DFT results

crystal	space group	method	remark	bulk modulus [GPa]
MoWRh6	P-6m2	PET-OMAD-S (machine-learned potential)	-	286
Zr2VZn	P4/mmm	DFT-PBEsol	-	119
LiTiNO	Pmmn	MACE-MPA-0+D3(BJ) (machine-learned potential)	-	148
InGa5Se6	Cm	rVV10	-	29
Ti4Nb3	R-3m	PET-OMAD-S (machine-learned potential)	doubtful: it relaxed to a cell whose proportions differ from the given one's by over 8%	115
LiCuInAlSe4	I-4	DFT-PBEsol	-	50
NiCu2Al	P4/mmm	DFT (r2SCAN)	-	167
Li3WO3F3	R3	DFT-PBEsol	-	64
Ba2PdCuSb2	P-6m2	DFT-PBEsol	-	54
YScCuNi	F-43m	SevenNet-l3i5 (machine-learned potential)	-	95
TiMoSe2Te2	P-6m2	rVV10	-	38
Pd2RhAl3	P-3m1	DFT-PBEsol	-	184
Mg2CdZnTe4	I-42m	hybrid DFT (HSE06)	-	40
Pb7HgTe8	Pmmm	PET-OMAD-S (machine-learned potential)	-	42
HfPtZnCu	I-4m2	PET-MAD-S 1.6 (machine-learned potential)	-	160
Be3SO2	Cmc21	SevenNet-l3i5 (machine-learned potential)	-	142
TiRu3	Pm-3m	DFT (r2SCAN)	-	269
Ti3TeS5	Cm	rVV10	-	41
I3BrCl4	Pm	r2SCAN+D3(BJ)	-	9
Ce4Mn4Si3Ge	I4mm	DFT (r2SCAN)	-	86
CaCo2SiSb	I4mm	MACE-MPA-0 (machine-learned potential)	-	81
Ti3NbAl4	C2/m	PET-OMAD-S (machine-learned potential)	-	113
Ca6ZrSe2S6	Fm-3m	PET-OMat-S (machine-learned potential)	-	48
CdZnSn	P63mc	PET-MAD-S 1.6 (machine-learned potential)	-	54